CsKCl<sub>2</sub> (cesium potassium chloride) (space group P4/mmm, tetragonal) by r²SCAN+rVV10 → V/N 30.1 Å^3/atom